HSE06 on r²SCAN geometries run on a-InZnO (In:Zn = 5:1), In atom (bonded to 5 O and 1 H; to 5 O without the defect; 1.88 Å from the defect) at interstitial H (charge -1; as H on metal; nearest metals In at 1.9 Å, In at 1.9 Å, In at 3.1 Å, In at 3.3 Å and Zn at 3.4 Å) (remark: such values missed their lab check, which had only other elements; a learned potential made the glass; usually not the lowest form at this charge) finished: ¹¹⁵In NMR quadrupolar coupling parameter C_Q = -208 MHz
r2SCAN run on a-InGaO (In:Ga = 2:1), In atom (bonded to 5 O at 2.03 to 2.23 Å), pristine structure from quench run 5 (remark: such values missed their lab check, which had only other elements; a learned potential made the glass; the sign means little, as η is near 1) finished: ¹¹⁵In NMR quadrupolar coupling parameter C_Q = 52 MHz, ηQ = 0.99